Simulation summary

* two-step (AB) thermal ALD of Ir on single-crystal Ir(111), A = IrCl(CO)$_{3}$, B = NH$_{3}$, doses: 10 Pa for 2 s then 100 Pa for 10 s, with 5 s purges: a mean-field microkinetic model on r²SCAN+rVV10//rev-vdW-DF2 (worse than guessing on published processes) (remark: this model missed its lab check; the model has no sink for the precursor's carbon, so any that stays limits growth; no growth of Ir; that may be false, as this functional puts deposition too far uphill; not yet steady) net GPC (Ir, 100 °C) 0.017 atoms/nm², net GPC (Ir, 200 °C) 0.022 atoms/nm²